Simulation summary

formula & system & functional & remark & lower limit of log10 of the uptake rate on W(110) over that on SiO2 (350 °C) & upper limit of log10 of the uptake rate on W(110) over that on SiO2 (350 °C) \\
\hline
pristine W(110) compared to a-SiO$_{2}$ with a surface OH density of 4.1 per nm² & initial uptake of bis(cyclopentadienyl)dimethylhafnium after the inhibitor butanal (100 Pa; a layer with a one-molecule gap in each cell wherever it stays), precursor at 10 Pa & transition-state theory on rev-vdW-DF2//r²SCAN+rVV10 (no better than guessing on published processes) & this method missed its lab check on sticking probabilities; first steps on ideal surfaces, not a film's selectivity; one patch of a glass that a learned potential made; the limits are for a further step that takes 1 s or no time; the slab has a lower form; this approach missed its lab check on selectivity; uptake on W(110) is rough & -5.8 & -4.1 \\